Calculated properties

We ran SOGGA on LaPt2Zn2 (P4/mmm) and found that its density of states N(E) averaged over approximately E_F ± 0.4 eV is 0.477 states/eV per atom. When Sb_Cr (site 2 of 2) in AuC₂Cr₄Ge (P-6m2, hexagonal) (1 out of 16) is calculated with HSE06 (remark: doubtful: the cells may be in different spin or electronic states, so their differences needn't come from the stated change), the density of states N(E) averaged over approximately E_F ± 0.4 eV is 0.246 states/eV per atom and the total magnetic moment per cell is 44.92 Bohr magnetons. We ran HSE06 on HfN₆Nb₄Ta (P-6m2, hexagonal) and found that its density of states N(E) averaged over approximately E_F ± 0.4 eV is 0.167 states/eV per atom. When S₂Se₄Sn₂Ta (P3m1, trigonal) is calculated with LDA, the density of states N(E) averaged over approximately E_F ± 0.4 eV is 0.275 states/eV per atom. When Rh_Co in CoMgRuTa (F-43m, cubic) (1 out of 8) is calculated with MS0, the density of states N(E) averaged over approximately E_F ± 0.4 eV is 0.249 states/eV per atom. We ran HSE06 on Hf_Ta in RhTa₂V₃ (P6₃/mmc, hexagonal) (1 out of 12) and found that its density of states N(E) averaged over approximately E_F ± 0.4 eV is 0.635 states/eV per atom. We ran HSE06 on HfN₄Ti₅ (P-1, triclinic) and found that its density of states N(E) averaged over approximately E_F ± 0.4 eV is 0.370 states/eV per atom. We ran r²SCAN+D3(BJ) on B_Te (3-fold site) in In₃Te₄ (R-3m, rhombohedral) (1 out of 16) (remark: doubtful) and found that its density of states N(E) averaged over approximately E_F ± 0.4 eV is 0.211 states/eV per atom. When Ba₂Ga₃Mg₆ (P31m, trigonal) is calculated with v2-sregTM, the density of states N(E) averaged over approximately E_F ± 0.4 eV is 0.675 states/eV per atom. When GaNi₄SbZr₂ (C2/m, monoclinic) is calculated with LDA, the density of states N(E) averaged over approximately E_F ± 0.4 eV is 0.565 states/eV per atom. We ran optPBE-vdW on Zn_Ta in SiTa₂ (I4/mcm, tetragonal) (1 out of 16) and found that its density of states N(E) averaged over approximately E_F ± 0.4 eV is 0.578 states/eV per atom. When As_Bi in AgBiYb (P6₃mc, hexagonal) (1 out of 12) is calculated with optB86b-vdW (remark: doubtful), the density of states N(E) averaged over approximately E_F ± 0.4 eV is 0.113 states/eV per atom. We ran BEEF-vdW on La_Ba in Ba₂In₃MgPd₄ (C222, orthorhombic) (1 out of 6) and found that its density of states N(E) averaged over approximately E_F ± 0.4 eV is 0.578 states/eV per atom. We ran LDA on BaCaFeO₆Sr (F-43m, cubic) and found that its density of states N(E) averaged over approximately E_F ± 0.4 eV is 0.581 states/eV per atom, its spin polarization near the Fermi level is -26.87 % and its maximum spin magnetic moment on a single atom is 2.192 Bohr magnetons. When La substituting for Sr in SrPt2In2 (P21/m) (12.5% La) is calculated with r²SCAN+D3(BJ)-ATM, the density of states N(E) averaged over approximately E_F ± 0.4 eV is 0.463 states/eV per atom. We ran PBEsol on NbCu2 (P6/mmm) (remark: doubtful) and found that its density of states N(E) averaged over approximately E_F ± 0.4 eV is 0.311 states/eV per atom. We ran r²SCAN on neutral V_Rh in Gd₄InRh (F-43m, cubic) (calculated in a cell of 24 atoms) and found that its density of states N(E) averaged over approximately E_F ± 0.4 eV is 0.908 states/eV per atom, its spin polarization near the Fermi level is 13.00 %, its total magnetic moment per cell is 123.4 Bohr magnetons and its maximum spin magnetic moment on a single atom is 7.663 Bohr magnetons. We ran HSE06 on neutral V_Ge (8-fold site) in Ge₄Zr₅ (P6₃/mcm, hexagonal) (calculated in a cell of 36 atoms) and found that its density of states N(E) averaged over approximately E_F ± 0.4 eV is 0.406 states/eV per atom. We ran HSE06 on In substituting for Al (4-fold site) in Al4Hf2NbC6 (R-3m) (1 in 16) and found that its density of states N(E) averaged over approximately E_F ± 0.4 eV is 0.139 states/eV per atom. When Ag₅Ca₆Ir (C2/m, monoclinic) is calculated with HISS, the density of states N(E) averaged over approximately E_F ± 0.4 eV is 0.433 states/eV per atom. We ran LDA on CrS₂ (Pa-3, cubic) and found that its density of states N(E) averaged over approximately E_F ± 0.4 eV is 0.372 states/eV per atom, its spin polarization near the Fermi level is -64.50 % and its maximum spin magnetic moment on a single atom is 2.335 Bohr magnetons. When Bi_In in L12 InPt₃ (Pm-3m, cubic) (1 out of 8) is calculated with r²SCAN, the density of states N(E) averaged over approximately E_F ± 0.4 eV is 0.614 states/eV per atom. We ran vdW-DF-C09 on Mo₂N₆V₃Zr (P3m1, trigonal) and found that its density of states N(E) averaged over approximately E_F ± 0.4 eV is 0.518 states/eV per atom. We ran PBEsol on Pb_Mg in MgPd₂Y (P4/mmm, tetragonal) (1 out of 8) and found that its density of states N(E) averaged over approximately E_F ± 0.4 eV is 0.437 states/eV per atom.